Simulation summary

missing O atom near the interface of amorphous La2O3 with amorphous SiO2, 0.8 Å into the amorphous La2O3 from interface 2, at a site bonded to 3 La + 1 Si by HSE06 (remark: one site in one model; shallow levels aren't counted; the defect moves or rebonds away from this site; a nearby site is lower; a lower state of another sort isn't counted; a lower structure may be missing) => stable charge with the Fermi level at the VBM of amorphous La2O3 2 e, stable charge with the Fermi level at the CBM of amorphous La2O3 0.00 e